First-principles data

compound, symmetry, case, theory, largest displacement of a host atom [angstrom]
In2CS, "R3m, rhombohedral", "neutral O in an interstitial position (O(i)), 28-atom cell", PBEsol, 0.899
anti-CdI2-type disilver fluoride, -, "neutral interstitial F (F(i)), 27-atom cell", PBE, 0.259
VF2, P42/mnm, "neutral H interstitial, 24-atom cell", PBE, 0.322
NiAs-type PtSb, -, "neutral B in an interstitial position (B(i)), 32-atom cell", PBE, 1.146
Ga-Al compound Ga2Al5, "R-3m, rhombohedral", "neutral interstitial Ga (Ga(i)), 28-atom cell", PBE, 1.273
HgIn, R-3m, "neutral N interstitial, 32-atom cell", PBE, 0.676
TaNbS3Se, "P3m1, trigonal", "neutral C in an interstitial position (C(i)), 24-atom cell", rev-vdW-DF2, 0.201
β-silicon nitride, -, "neutral H in an interstitial position (H(i)), 42-atom cell", PBE, 0.217
barium scandium silicide BaSc4Si3, "P4/mmm, tetragonal", "neutral interstitial Si (Si(i)), 32-atom cell", r2SCAN, 0.098
anti-ThCr2Si2-type La2BiO2, -, "neutral interstitial O (O(i)), 25-atom cell", PBEsol, 0.396
Sc2Ge2Te5, "P-3m1, trigonal", "neutral interstitial Ge (Ge(i)), 36-atom cell", rev-vdW-DF2, 0.243
NiAs-type SnCu, "P6_3/mmc, hexagonal", "neutral O in an interstitial position (O(i)), 32-atom cell", LDA, 0.379